Simulation summary

HSE06 gives Hf$_{3}$ZrC$_{4}$ (space group Pmmm) a calculated bandgap of 0.00 eV.
HSE06 predicts that CsRb2KH4 (space group P4/mmm) (-3% biaxial strain in the (001) plane) has a calculated bandgap of 3.16 eV.
HSE06 gives Hf$_{3}$Si (space group Pm$\bar{3}$m) (in the unit cell of Ti$_{3}$Si) a calculated bandgap of 0.00 eV.
LDA predicts that InAl$_{3}$NSb$_{3}$ (space group R3m) has a calculated bandgap of 0.00 eV.
HSE06 predicts that Ba$_{2}$CuAu (space group P6$_{3}$/mmc) (+1.5% axial strain in the [1$\bar{1}$00] direction) has a calculated bandgap of 0.00 eV.
r2SCAN gives K$_{2}$NaI$_{3}$ (space group Immm) a calculated bandgap of 4.39 eV.
v2-sregTM predicts that BaPtBiO$_{6}$ (space group P312) (-1% axial strain in the [11$\bar{2}$0] direction) has a calculated bandgap of 0.00 eV.
r2SCAN0 predicts that BaPb$_{2}$F$_{6}$ (space group Immm) (under 2.5 GPa pressure) has a calculated bandgap of 6.75 eV.